low-density a-InGaZnO4 model with ρ = 4.75 g·cm⁻³, O atom (of a hydroxyl; neighbours Ga at 1.92 Å (which has 4 O), Ga at 1.96 Å (4 O); H at 0.967 Å; 0.97 Å from the defect) at an O vacancy holding two H (charge +2; as one H on metal and a hydroxyl; the missing O was bonded to 2 In and 1 Ga; nearest metals Ga at 1.7 Å, In at 2.0 Å, In at 2.4 Å, Ga at 3.3 Å and Zn at 3.8 Å); r²SCAN (remark: not checked against measurements; a learned potential made the glass; without the cell's charged background, about 0.2 eV higher per unit of positive charge; with the core hole its sign may differ); O 1s binding energy shift in the initial-state approximation, relative to the O mean in the pristine film 1.52 eV; initial-state oxygen 1s core-electron binding energy minus that of the same atom without the defect 1.90 eV
amorphous In-Zn mixed oxide with a molar In-to-Zn ratio of 2:1, O atom (bonded to 2 In and 2 Zn; 3.51 Å from the defect) at interstitial H (charge +1; as a hydroxyl; nearest metals Zn at 2.4 Å, In at 2.7 Å, In at 2.7 Å, Zn at 2.8 Å and In at 2.9 Å); r²SCAN (remark: not checked against measurements; a learned potential made the glass; includes a lasting rearrangement of the glass; without the cell's charged background, about 0.2 eV higher per unit of positive charge; with the core hole its sign may differ); O 1s binding energy shift in the initial-state approximation, relative to the O mean in the pristine film -0.22 eV; initial-state oxygen 1s core-electron binding energy minus that of the same atom without the defect -0.03 eV
amorphous mixed oxide of indium, gallium and zinc in the atomic proportions 2:1:3, O atom (bonded to 1 Ga and 2 Zn; 2.84 Å from the defect) at an O vacancy (charge +2; the missing O was bonded to 1 In, 1 Ga and 2 Zn; nearest metals Zn at 2.1 Å, Zn at 2.2 Å, In at 2.4 Å, Ga at 2.5 Å and In at 3.0 Å); r²SCAN (remark: not checked against measurements; a learned potential made the glass; without the cell's charged background, about 0.2 eV higher per unit of positive charge; with the core hole its sign may differ); O 1s binding energy shift in the initial-state approximation, relative to the O mean in the pristine film 0.70 eV; initial-state oxygen 1s core-electron binding energy minus that of the same atom without the defect 0.33 eV